r2SCAN on r2SCAN+rVV10 geometries predicts that 2H-MoS2 (space group P63/mmc) with V replacing 2% of the Mo atoms (3.7×10²⁰ cm⁻³) (bulk layered host at its undoped r2SCAN+rVV10 lattice constants, regularly spaced neutral dopants, without spin-orbit effects) (remark: not checked against measurements) has an energy of the conduction valley at K relative to the band edge (undoped host) of 0.064 eV and a change on doping in the energy of the conduction valley at K relative to the band edge of -0.012 eV.